Calculated properties

We ran r2SCAN meta-GGA on a neutral vacancy on the yttrium sublattice (V_Y) in yttrium orthoaluminate (YAlO₃) in No. 155 (supercell size: 40 atoms) and found that its mean outward shift of the defect site's first shell of neighbours is 0.189 Å and its largest shift of a host atom is 0.754 Å. When the (110) surface of thortveitite-type In2Ge2O7 in C2/m (5.3 Å film) is calculated with DFT-LDA (remark: doubtful: it includes the strain energy of another functional's geometry), the surface energy is 1.3 J/m². We ran HSEsol on Al₂AsSb(100) surface in No. 115 (film 19.1 angstroms in thickness) and found that its electron affinity is 4.1 eV. When a neutral In-on-Cd antisite in CdInAlO4 in R3m (28-atom cell, from the pure elements) is calculated with DFT-LDA (remark: doubtful: it includes the strain energy of another functional's geometry), the formation energy is -0.7 eV. When the (001) surface of Ta2O5 in C2/m (13.8 Å film) is calculated with LAK (remark: doubtful: it includes the strain energy of another functional's geometry), the surface energy is 0.9 J/m². We ran DFT (PBE) on InGa₂As₃(112̄0) surface in No. 156 (film 4.2 angstroms in thickness) and found that its ionization energy is 5.2 eV. When GeSb2S2Te2 in R3m is calculated with rVV10, the formation energy is -0.2 eV per atom. We ran PBE+D3(BJ) on a sheet of HfS3 in P21/m (2 layers) and found that its hole mass (harmonic mean over directions) is 0.479 m_e. When a thin (112̄0)-oriented layer of tungsten mononitride (WN) (≈7 Å thick, W → Cr substitution at the outermost W sites) is calculated with vdW-DF-cx, the work function is 4.0 eV. We ran r2SCAN+D3(BJ)-ATM on a neutral Si vacancy (site 1 of 2) in MgZnSi2N4 in Pc (32-atom cell, from the pure elements) and found that its formation energy is 11.5 eV. We ran DFT (PBE) on Li₂TaSbN₄(010) surface in No. 12 (film 7.7 angstroms in thickness) and found that its surface energy is 1.6 J/m². When Au₂Ag in No. 164 is calculated with DFT (PBEsol) (remark: doubtful), the density of states within about 0.4 eV of the Fermi level is 0.328 states/eV per atom. When D03 Fe₃Ni is calculated with r2SCAN meta-GGA, the magnetic moment is 2.3 μB per atom. When Si₂GeN₄ in No. 1 is calculated with DFT-LDA, the formation energy is -1.1 eV per atom. We ran DFT (PBE) on an isolated sheet of Mo₃Se₅S and found that its formation energy is -0.7 eV per atom. We ran PET-OMAD-S (machine-learned potential) on In₅As₂Sb₃ in No. 119 and found that its elastic constant C44 is 29.20 GPa, its Poisson's ratio (Hill average) is 0.296, its Vickers hardness (empirical estimate) is 3.271 GPa, its longitudinal speed of sound in a polycrystal is 3.635 km/s, its transverse speed of sound in a polycrystal is 1.957 km/s and its elastic Debye temperature is 204.9 K. When vacancy-ordered double perovskite cesium hexachloroplumbate(IV) is calculated with PW91 (remark: doubtful: it includes the strain energy of another functional's geometry), the formation energy is -1.4 eV per atom. Experimentally, the (111) surface of SrF2 (Fm-3m) has a surface energy of 0.42 J/m² (single crystal, (111) face, cleavage). When cubic strontium fluoride(111) surface (film 10.0 angstroms in thickness) is calculated with PW91, the surface energy is 0.5 J/m². When lanthanum nitride (LaN) in No. 225 is calculated with PET-OMat-S+D3(BJ) (machine-learned potential), the highest zone-centre vibration of the computed cell is 260.9 cm⁻¹. We ran PBE+D3(BJ) on a substitutional antimony impurity at the selenium site (Sb_Se) (site 3 of 3) in NbWSe₃Te in No. 156 (site fraction 1/12) (remark: doubtful: the average over energy may be far from the value at the Fermi level itself, and can even change the other way) and found that its density of states within about 0.4 eV of the Fermi level is 0.582 states/eV per atom. Experimentally, Au (Fm-3m) has a bulk modulus of 171 GPa (isothermal). When face-centered cubic gold is calculated with DFT (PBEsol), the bulk modulus is 177 GPa. When neutral silver on the sodium site (Ag_Na) in LiNaAg₂O₂ in No. 15 (supercell size: 24 atoms) is calculated with DFT (PBE), the largest shift of a host atom is 0.097 Å. When InGaS₃(112̄0) surface in No. 161 (film 9.5 angstroms in thickness) is calculated with DFT (PBEsol), the surface energy is 0.5 J/m². When SnGe(101̄0) surface in No. 164 (3.7 Å film with H-terminated surfaces) is calculated with revPBE+D3(BJ), the electron affinity is 3.9 eV. When a substitutional nitrogen impurity at the carbon site (N_C) in 211 MAX phase Zr₂AlC (site fraction 1/8) is calculated with r2SCAN meta-GGA, the lattice constant a is 3.312 Å, the lattice constant c is 14.53 Å, the mean distance from the doped site to its 6 nearest neighbours is 2.281 Å and the change in volume per atom is -0.768 %. When bulk Sb2Se3 (phase not stated) is measured, the smallest direct gap is 1.17 eV (polycrystal, stoichiometric). When an isolated sheet of rhombohedral antimony triselenide in No. 166 (number of layers: 3) is calculated with HSE06 hybrid DFT, the calculated smallest direct gap is 0.382 eV. When Si₆GeCSn₄ in No. 5 is calculated with DFT (PBE), the density of states within about 0.4 eV of the Fermi level is 0.104 states/eV per atom and the energy of mixing from Si3GeSn2 and Si3CSn2 in the Imm2 structure is -25.85 meV/atom. When Sb₄SeS₂Te₃ in No. 8 is calculated with DFT (PBE), the calculated band gap is 0.2 eV. When a sheet of CrSiTeS2 is calculated with WC (remark: not the ground state), the magnetic moment is 0.6 μB per atom. When a substitutional indium impurity at the tin site (In_Sn) in 1T-tin diselenide (site fraction 1/9) is calculated with HSE06 hybrid DFT, the net spin moment of the cell is 1 μB and the largest spin moment on one atom is 0.064 μB. We ran DFT-LDA on neutral boron on the phosphorus site (B_P) in AlBNP in No. 187 (supercell size: 48 atoms) and found that its net spin moment of the cell is 0.000 μB and its largest spin moment on one atom is 0.000 μB. We ran DFT (PBEsol) on Pd substituting for Pt in Pt2Al3 in P-3m1 (1 in 12) and found that its substitution energy is 0.5 eV.